DFT results

LaAu2AgAl2 [P-3m1], neutral Au-on-Al antisite, 24-atom cell, from the pure elements by DFT-PBEsol (remark: doubtful: it relaxed to a cell whose proportions differ from the given one's by over 8%) → defect formation energy 0.59 eV
MgCdZn2O4 [No. 111], neutral zinc-on-magnesium antisite (ZnMg), 32-atom cell, chemical potentials of the pure elements by DFT-r2SCAN → defect formation energy 2.45 eV
Ta4FeZn [No. 124], neutral vacancy on the iron sublattice (VFe), 24-atom cell, chemical potentials of the pure elements by SevenNet-0 (machine-learned potential) → defect formation energy 1.71 eV
LaAgOSe [No. 129], neutral vacancy on the lanthanum sublattice (VLa), 32-atom cell, chemical potentials of the pure elements by r2SCAN+rVV10 → defect formation energy 11.10 eV
Mo2NiAl9 [No. 1], neutral molybdenum-on-aluminum antisite (MoAl) (site 5 of 5), 36-atom cell, chemical potentials of the pure elements by r2SCAN+rVV10 (remark: doubtful: it includes the strain energy of another functional's geometry) → defect formation energy 0.65 eV
GaAl2PSb2 [No. 8], neutral antimony-on-phosphorus antisite (SbP), 30-atom cell, chemical potentials of the pure elements by DFT-HSE06 (remark: doubtful: it includes the strain energy of another functional's geometry) → defect formation energy 0.66 eV
Cd2ZnS3 [No. 8], neutral vacancy on the sulfur sublattice (VS) (site 3 of 6), 36-atom cell, chemical potentials of the pure elements by PBEsol+D3(BJ) (remark: doubtful: it includes the strain energy of another functional's geometry) → defect formation energy 3.31 eV
In5GaTeSe5, neutral tellurium-on-selenium antisite (TeSe) (site 2 of 5) in a sheet, 36-atom cell, chemical potentials of the pure elements by DFT-HSE06 (remark: doubtful: it includes the strain energy of another functional's geometry) → defect formation energy 0.31 eV